Calculated properties

Within hybrid DFT (HSE06), AsCa2PPbSn (P4mm) (ε_biax = +3% in the (001) plane) is found to have a calculated VBM–CBM gap of 0.00 eV.
GeHf3O8 (I-42m) (using the Hf3SiO8 cell parameters) was studied in DFT (r2SCAN), where its bulk elastic modulus equals 253 GPa.
Cr8Ir (I4/mmm) was studied in vdW-DF-cx, where its density of states within about 0.2 eV of the Fermi energy equals 1.013 states/eV per atom.
CsCl-type GaRh was studied in rev-vdW-DF2, where its density of states within about 0.2 eV of the Fermi energy equals 0.436 states/eV per atom and its Fermi-surface average of v_F equals 4.286 10⁵ m/s.
Fe7Ge6Zr4 (Im-3m) (ε_biax = +3% in the (001) plane) was studied in DFT (r2SCAN), where its density of states within about 0.4 eV of the Fermi energy equals 0.737 states/eV per atom, its spin polarization ratio near the Fermi energy equals -39.52 %, its max. atomic spin moment m_s equals 2.740 Bohr magnetons, its strain energy per atom equals 12.02 meV atom⁻¹ and its mean in-plane stress (negative in compression) equals 4.028 GPa.
HfTiTe4 (P2/m) was studied in rev-vdW-DF2, where its V/N equals 28.1 Å3/atom.
Within MACE-MPA-0 (machine-learned potential), rock-salt neptunium bismuthide is found to have a V/N of 32.7 Å3/atom.
Within TASK, NbMo2Ru3 (P-6m2) is found to have a density of states within about 0.2 eV of the Fermi energy of 0.898 states/eV per atom.
Bi3Cd4Cs (P4/mmm) (uniaxial [110] strain of +1.2%) was studied in DFT-PBEsol, where its density of states within about 0.2 eV of the Fermi energy equals 0.216 states/eV per atom, its strain energy per atom equals 0.213 meV atom⁻¹ and its uniaxial stress (tension positive) equals 0.218 GPa.
Within hybrid DFT (HSE06), GaInLi2Se4 (I-42m) (remark: doubtful: it relaxed to a cell whose proportions differ from the given one's by over 8%) is found to have a calculated VBM–CBM gap of 2.27 eV.
Within DFT-PBEsol, AgCu4NiSn2 (Pm) is found to have a V/N of 14.4 Å3/atom.
Within DFT (LDA), AlMnNbPt (F-43m) is found to have a magnetic moment per atom of 0.00 μB/atom.
NO2SrTa (Ima2) was studied in hybrid DFT (HSE06), where its heat of formation equals -2.52 eV per atom.
Within DFT (r2SCAN), Ge3SSn3Te5 (Cm) (remark: doubtful) is found to have an electron effective mass m* of 0.29 m₀.
Ge2In2O5 (P-3m1) was studied in evGW@r2SCAN, where its E_onset (α = 10 μm⁻¹) equals 2.075 eV, its spectral reflectance at 589 nm equals 29.65 %, its 589 nm refractive index equals 3.290, its 589 nm extinction coefficient equals 0.550, its 193 nm refractive index equals 1.638 and its 193 nm extinction coefficient equals 2.069.
Rh4CuAl3 (Pmmm) (at 1.5 GPa) was studied in HSE12s, where its calculated VBM–CBM gap equals 0.00 eV.
MgCdBe2S4 (P3m1) was studied in DFT-PBEsol, where its lowest zone-center optical phonon frequency (negative if imaginary) equals 34.08 cm-1, its mean high-frequency relative permittivity equals 5.319, its orientationally averaged refractive index in the long-wavelength limit equals 2.306 and its extraordinary minus ordinary refractive index equals 0.055.
Within DFT (r2SCAN), Ca2CuF8 (C2/m) (+3% biaxial strain in the (010) plane, other dimensions held) is found to have a max. atomic spin moment m_s of 0.600 Bohr magnetons, a strain energy per atom of 11.47 meV atom⁻¹ and a mean in-plane stress (negative in compression) of 5.061 GPa.
PtRhV2 (Cmmm) was studied in RPA@r2SCAN, where its heat of formation equals -0.53 eV per atom.
Within HSE06+D3, Ga4SSe3 (P63mc) (pressurized to 1.5 GPa) is found to have a calculated VBM–CBM gap of 1.84 eV.
Co2Fe4MnPd (I4/mmm) was studied in DFT (r2SCAN), where its polycrystalline longitudinal elastic wave velocity v_l equals 5.604 km s⁻¹, its speed of sound (shear waves, polycrystal) equals 2.999 km s⁻¹ and its θ_D from the mean sound velocity equals 431.0 K.
Within DFT (r2SCAN), Co5Ru4 (I4/mmm) is found to have a magnetic moment per atom of 1.35 μB/atom.
Within DFT-PBEsol, PdV5 (C2/m) (ε_biax = -0.75% in the (001) plane) is found to have a V/N of 13.1 Å3/atom.
Within MACE-MPA-0 (machine-learned potential), digadolinium carbide (R-3m) (uniaxial [0001] strain of -1%) is found to have a strain energy per atom of 0.414 meV atom⁻¹ and a uniaxial stress (tension positive) of -0.562 GPa.
Ga2N2OSZn2 (Pm) was studied in SevenNet-l3i5 (machine-learned potential), where its Hill-averaged shear modulus G_H equals 47.65 GPa, its E_VRH equals 126.0 GPa, its Voigt-Reuss-Hill Poisson ratio ν_VRH equals 0.323, its polycrystalline longitudinal elastic wave velocity v_l equals 5.918 km s⁻¹, its speed of sound (shear waves, polycrystal) equals 3.028 km s⁻¹ and its θ_D from the mean sound velocity equals 420.7 K.
In3AsSb2 (P-3m1) (P-3m1 order with 17% unlike pairs) was studied in hybrid DFT (HSE06), where its density of states within about 0.4 eV of the Fermi energy equals 0.428 states/eV per atom.
Within DFT-PBEsol, RuIrAg3Al5 (Cm) is found to have a heat of formation of -0.30 eV per atom.
Ag2HgSSnTe3 (Cm) (ε_biax = +1.6% in the (010) plane) was studied in hybrid DFT (HSE06), where its calculated VBM–CBM gap equals 0.51 eV.
AlCa2O6Ta (Fm-3m) (using the Sr2AlTaO6 cell parameters) was studied in HLE17, where its calculated VBM–CBM gap equals 3.76 eV.
Fe3PdPt2 (P4/mmm) (parallel spins) was studied in hybrid DFT (HSE06), where its calculated VBM–CBM gap equals 0.00 eV.
Ni2AuIn2 (P3m1) (at 4 GPa) was studied in DFT-PBEsol, where its density of states within about 0.2 eV of the Fermi energy equals 0.501 states/eV per atom.
Pd5Zn3 (Cmmm) was studied in DFT (r2SCAN), where its maximum first-shell bond length around palladium equals 3.032 angstrom.